{"compound": "monoclinic hafnium oxide", "system": "substitutional Ag impurity at the Hf site, defect charge of +1", "method": "r2SCAN", "remark": "such values missed their lab check, which had only other elements", "initial-state Hf 4f binding-energy shift from the perfect crystal (one atom 3.2 Å from the defect's centre) [eV]": 0.25, "initial-state Hf 4f binding-energy shift from the perfect crystal (one atom 3.4 Å from the defect's centre, the 3rd highest in value of 3 sorts there) [eV]": 0.16, "initial-state Hf 4f binding-energy shift from the perfect crystal (one atom 3.4 Å from the defect's centre, the 2nd highest in value of 3 sorts there) [eV]": 0.23, "initial-state Hf 4f binding-energy shift from the perfect crystal (one atom 3.4 Å from the defect's centre, the highest in value of 3 sorts there) [eV]": 0.30, "initial-state Hf 4f binding-energy shift from the perfect crystal (one atom 3.6 Å from the defect's centre, the lower in value of 2 sorts there) [eV]": -0.02, "initial-state Hf 4f binding-energy shift from the perfect crystal (one atom 3.6 Å from the defect's centre, the higher in value of 2 sorts there) [eV]": 0.08}